NaPt4Ga2 (P42/mnm) was studied in r2SCAN, where its mass per unit volume equals 13.15 g/cm³, its energy relative to the most stable decomposition products equals 38 meV per atom, its cohesive energy (E_coh) equals 4.79 eV atom⁻¹ and its density of states at the Fermi level equals 0.28 per eV per atom.
CaPd3Si2 (Imma) was studied in r2SCAN, where its mass per unit volume equals 6.87 g/cm³, its cohesive energy (E_coh) equals 4.77 eV atom⁻¹ and its density of states at the Fermi level equals 0.354 per eV per atom.
Mg2CdZnS4 (I-42m) was studied in r2SCAN+rVV10, where its mass per unit volume equals 3.32 g/cm³, its energy relative to the most stable decomposition products equals 35 meV per atom and its cohesive energy (E_coh) equals 3.61 eV atom⁻¹.
Within r2SCAN, Sr3Ga2O6 (R3) is found to have a mass per unit volume of 4.62 g/cm³, an energy relative to the most stable decomposition products of 33 meV per atom and a cohesive energy (E_coh) of 5.19 eV atom⁻¹.
Zr2C (P-3m1) was studied in PBEsol, where its mass per unit volume equals 6.37 g/cm³, its energy relative to the most stable decomposition products equals 61 meV per atom and its density of states at the Fermi level equals 0.55 per eV per atom.
Ag16Sn7MoSe16S8 (Pm) was studied in r2SCAN+rVV10, where its mass per unit volume equals 5.59 g/cm³, its energy relative to the most stable decomposition products equals 82 meV per atom and its cohesive energy (E_coh) equals 3.35 eV atom⁻¹.
Sc2Pd3Ga (P-3m1) was studied in r2SCAN, where its mass per unit volume equals 7.99 g/cm³, its energy relative to the most stable decomposition products equals 24 meV per atom, its cohesive energy (E_coh) equals 4.74 eV atom⁻¹ and its density of states at the Fermi level equals 0.54 per eV per atom.
Within r2SCAN, SrTe3O8 (P42/m) is found to have a mass per unit volume of 6.21 g/cm³, an energy relative to the most stable decomposition products of -26 meV per atom and a cohesive energy (E_coh) of 4.15 eV atom⁻¹.
Mn2NbS6 (C2/m) was studied in r2SCAN+rVV10, where its mass per unit volume equals 3.88 g/cm³, its energy relative to the most stable decomposition products equals 76 meV per atom, its cohesive energy (E_coh) equals 4.45 eV atom⁻¹ and its density of states at the Fermi level equals 0.33 per eV per atom.
Within r2SCAN+rVV10, RhPd5 (P4/mmm) is found to have a mass per unit volume of 12.01 g/cm³, an energy relative to the most stable decomposition products of 25 meV per atom, a cohesive energy (E_coh) of 4.65 eV atom⁻¹ and a density of states at the Fermi level of 1.13 per eV per atom.
WCo (P63/mmc) was studied in PBEsol, where its mass per unit volume equals 15.83 g/cm³, its energy relative to the most stable decomposition products equals 47 meV per atom and its density of states at the Fermi level equals 0.88 per eV per atom.
Within r2SCAN, Mn (Im-3m) is found to have a mass per unit volume of 6.11 g/cm³, an energy relative to the most stable decomposition products of 0 meV per atom, a cohesive energy (E_coh) of 3.23 eV atom⁻¹ and a density of states at the Fermi level of 0.71 per eV per atom. When it is measured, the density is 6.28 g/cm³ (δ). When Mn (I-43m) is measured, the cohesive energy is 283.3 kJ/mol.